Crystal; System; Method; Remark; Result
gaseous LuO; name: lutetium monoxide; ωB97X-D3(BJ); -; "Hirshfeld charge on Lu 0.63 e; Hirshfeld charge on O -0.63 e; Hirshfeld atomic spin population of lutetium 0.99; Hirshfeld atomic spin population of oxygen 0.01"
gaseous LuBr⁻; doublet, anion of: lutetium monobromide; ωB97X-D3(BJ); more diffuse functions might bind the anion more; "Hirshfeld charge on Lu -0.60 e; Hirshfeld charge on Br -0.40 e; Hirshfeld atomic spin population of lutetium 0.99; Hirshfeld atomic spin population of bromine 0.01"
gaseous LuI⁺; doublet, cation of: lutetium monoiodide; ωB97X-D3(BJ); -; "Hirshfeld charge on Lu 1.01 e; Hirshfeld charge on I -0.01 e; Hirshfeld atomic spin population of lutetium 0.94; Hirshfeld atomic spin population of iodine 0.06"
gaseous LuCl2⁻; singlet, anion of: lutetium dichloride; ωB97X-D3(BJ); -; "Hirshfeld charge on Lu -0.11 e; Hirshfeld charge on each Cl atom -0.44 e"
gaseous LuMe3⁻; doublet, anion of: trimethyllutetium; ωB97X-D3(BJ); -; "Hirshfeld charge on Lu 0.21 e; Hirshfeld charge q(CH3) of each methyl ligand -0.40 e; Hirshfeld atomic spin population of lutetium 0.87; Hirshfeld fragment spin population per methyl ligand 0.04"